Computed values

Within LAK on r2SCAN geometries, an In atom (bonded to 6 O at 2.17 to 2.23 Å) in a-InZnO (In:Zn = 5:1) (defect-free quenched configuration #3) (remark: such values missed their lab check, which had only other elements; a learned potential made the glass) is found to have a QCC C_Q for In-115 of 88 MHz.
A pair made of antisite silicon on the carbon sublattice and a vanadium-for-silicon substitution in 4H-carborundum (space group P6<sub>3</sub>mc) (4H polytype, charge -1, spin 1, on the quasi-cubic site of C and the quasi-cubic site of Si, about C3v symmetry, nucleus: Si with 4 C at 1.84 to 1.89 Å, 3.18 Å from the atom with the most spin, mean of 6 alike) was studied in HSE06, where its integrated spin magnetization in the atom's Voronoi volume equals 0.005 electrons, its s-orbital spin population in the atom's PAW sphere equals 0.002 electrons and its integrated p spin density inside the atomic PAW sphere equals 0.002 electrons.
The barium-tungsten pair (Ba<sub>Hf</sub>–W<sub>Hf</sub>) in baddeleyite-type hafnium(IV) oxide (charge -1, spin 1/2, about C1 symmetry, nucleus: O with 1 W at 1.92 Å and 2 Hf at 2.09 to 2.19 Å, 1.92 Å from the atom with the most spin) was studied in r2SCAN on HSE06 geometries (remark: in a test radical the isotropic part was over 25% off the all-electron value), where its isotropic ¹⁷O hyperfine constant A<sub>iso</sub> equals -9.61 MHz and its ¹⁷O dipolar hyperfine coupling T (A∥ = a<sub>iso</sub> + 2T) equals -9.22 MHz.
A gain peak (mostly the antisymmetric N-H stretch of weakly hydrogen-bonded NH2 bonded to Si) in the infrared difference spectrum (after less before, reacting groups only, field normal to the surface, 20 cm-1 line width) of the step N-H* + SiMe3(NMe2) → N-SiMe3* + HNMe2 on (NH<sub>2</sub> + H)/Si(100)-(2×1) with one pair on every dimer and all pairs oriented alike along the row (slab model with a cell area of 1.2 nm²) was studied in r2SCAN+rVV10 (remark: not checked against measurements; the product may have lower forms), where its IR intensity gained per cell (single-line equivalent at equal height) equals 3.8 km/mol.
An In atom (with a share of the trapped electrons; neighbours O at 2.15, 2.21, 2.24, 2.28 and 2.40 Å; nearest metal In at 2.78 Å; 2.86 Å from the defect) at interstitial H (charge -1; as a hydroxyl; nearest metals Ga at 2.3 Å, Zn at 2.5 Å, In at 2.6 Å, In at 2.8 Å and Zn at 2.8 Å) in amorphous oxide with a metal composition of In:Ga:Zn = 3:1:2 was studied in r2SCAN (remark: a learned potential made the glass; it may ionize in a larger cell; metals trap two of the electrons, and in HSE06 such forms are almost never as stable as charge +1), where its defect-induced increase in the s-electron population of the atom's sphere equals 0.07.
A vacancy on the gallium sublattice (V<sub>Ga</sub>) in GaP (gallium monophosphide) (N↑ − N↓ equivalent to 3 μB at q = 0 and 2 μB at q = -1) was studied in DD-r2SCAN + one-dimensional multiphonon theory with HSE06 coupling (remark: the spin is unsure; from an extrapolated curve; other routes probably dominate; such values missed their lab check badly, and real capture can be far faster), where its direct nonradiative multiphonon hole capture cross section at T = 300 K, initial charge state -1 equals 1.6e-15 cm².
A neutral S atom on N's site in bare (11-20) face of AlN (computational cell spanning 1.07 nm^2) was studied in HSE06-D3(BJ)//r2SCAN+rVV10 (remark: its k-points omit Γ, so the gap may be too wide; the reference has a trapped carrier, so it depends on that one's depth), where its calculated gap of the thin slab with its surface states (with S in the fifth atomic layer) equals 1.09 eV, its highest occupied level of the slab (with S in the fifth atomic layer, relative to vacuum) equals -3.38 eV and its lowest unoccupied level of the slab (with S in the fifth atomic layer, relative to vacuum) equals -2.29 eV.
AlHF<sub>2</sub>(ads) → AlF<sub>2</sub>(ads) + H(ads) on the Pt(111) surface was studied in rev-vdW-DF2 (remark: this method missed its lab check; the saddle is mainly another motion than the bond's breaking), where its activation energy from the adsorbed reactant equals 0.00 eV and its saddle-point energy with respect to the gaseous reactant equals -0.90 eV.
octafluorocyclobutane adsorbed on θ-TaN(0001), with a full layer of NH in the places of the next N (molecular adsorption, coverage 1.12 nm⁻²) was studied in r2SCAN+rVV10 (remark: an idealized termination), where its minimum non-bonding separation of adsorbate F from surface H equals 2.40 Å.
An O atom (in C5H5O3Ru; bonded to 2 O) of the adsorbed product of the step O-Ru(C5H5)* + O3 → O-Ru(C5H5O3)* (earlier: RuCp2 binds at O-H and loses Cp as CpH) on α-cristobalite SiO2(101) with 4.9 single silanols per nm² (coverage 0.61 per nm²) was studied in r2SCAN ΔSCF on r2SCAN+rVV10 geometries (remark: its lab check passed, but had no case like this; the product may have lower forms; less sure, as electrons probably drifted into a level that the hole pulls down), where its O 1s core ionization energy (relative to the vacuum level of the surface with no adsorbate, calibrated using one experimental peak) equals 540.23 eV, its ΔBE(O 1s) vs. the substrate peak equals 2.26 eV and its final-state term of ΔE<sub>B</sub>(O 1s) relative to the substrate peak equals -0.58 eV.
Within LAK on r2SCAN geometries, an O atom (neighbours Ga at 1.82 Å (which has 4 O), In at 2.11 Å (5 O), In at 2.18 Å (5 O); 3.09 Å from the defect) at an O vacancy (charge 0; the missing O was bonded to 2 In and 1 Ga; nearest metals Zn at 1.5 Å, Ga at 1.8 Å, In at 2.2 Å, In at 2.4 Å and In at 3.7 Å) in amorphous oxide with a metal composition of In:Ga:Zn = 1:2:1 (remark: such values missed their lab check; a learned potential made the glass) is found to have an oxygen-17 quadrupolar coupling C_Q of 5.93 MHz and an electric field gradient asymmetry parameter of 0.36.
Within DD-PBE0 on HSE06 geometries, the calcium-germanium pair (Ca<sub>Y</sub>–Ge<sub>Y</sub>) in cubic yttrium sesquioxide (space group Ia-3) (charge +2, spin 1, on the Y site with 6 O at a mean 2.28 Å and the Y site with 6 O at a mean 2.28 Å, about C1 symmetry, nucleus: Ge with 4 O at 1.78 to 1.80 Å, part of the defect, 2.91 Å from the atom with the most spin) is found to have a ⁷³Ge quadrupolar coupling constant of 12.9 MHz and an integrated spin magnetization in the atom's Voronoi volume of -0.007 electrons.
Within rev-vdW-DF2, the reaction Ni(Me-amd)* → Ni* + Me-amd* on Al-terminated Ni2Al3(10-11) (Me-amd: N,N'-dimethylacetamidinate) (remark: this method missed its lab check) is found to have an activation energy from the adsorbed reactant of 0.57 eV.
Within r2SCAN+rVV10, the band of the umbrella of CH3 bonded to Si (3 modes per cell) at the reacting site before the step SiMe3* → SiMe2* + Me* (earlier: SiMe3(NMe2) dissociates at its bond to NMe2) on clean (111) surface of aluminum (slab model with a cell area of 1.1 nm²) (remark: such values missed their lab check in r2SCAN+rVV10) is found to have a harmonic wave number of the lowest-energy mode in the band of 1243 1/cm and a maximum harmonic wavenumber among the band's modes of 1259 1/cm.
Within r2SCAN with half a core hole, an O atom (neighbours Ga at 1.88 Å (which has 4 O), Zn at 2.00 Å (4 O), Zn at 2.04 Å (4 O), Zn at 2.10 Å (4 O)) in amorphous oxide with a metal composition of In:Ga:Zn = 1:3:6 (no defects, quench #7, broadening = 1 eV, energy calibrated to expt. ZnO peak) (remark: such values missed their lab check; a learned potential made the glass) is found to have an O K-edge onset energy (σ = 0.25 Mb) of 532.37 eV, an O K-edge XAS centroid (528–548 eV) of 538.87 eV and an O K-edge NEXAFS peak energy (sole peak) of 536.9 eV.
Within B2GP-PLYP-D3(BJ)//ωB97X-D3(BJ), the gas-phase dissociative ionization e⁻ + SeCl(NiPr2) → SeCl + NiPr2⁺ (rearranged) + 2 e⁻ (remark: not checked against measurements) is found to have a reaction threshold energy from thermochemistry at 0 K of 6.96 eV.